{"formula": "MoN3Zr2 (100)", "sg": "C2/m", "case": "slab thickness = 5.7 Å", "xc": "HSE", "remark": "doubtful: it includes the strain energy of another functional's geometry", "surface energy σ [J/m2]": 2.4}